First-principles data

formula, symmetry, case, theory, result
MgZn₂In₂Se₆, "P1, No. 1", +2% biaxial strain parallel to (100), HSE, cell length a 7.099 angstrom; unit-cell parameter b 7.266 angstrom; c-axis length 7.988 angstrom; volumetric mass density 4.719 g/cm3; nearest-neighbor distance averaged over all atoms 2.512 angstrom; min. Zn–1NN distance 2.400 angstrom
Y₅P, "C2/m, No. 12", -, GGA-PBEsol, cell length a 6.392 angstrom; unit-cell parameter b 3.687 angstrom; c-axis length 15.06 angstrom; volumetric mass density 4.494 g/cm3; nearest-neighbor distance averaged over all atoms 3.105 angstrom; mean interatomic distance between phosphorus and its 6 nearest neighbouring atoms 2.691 angstrom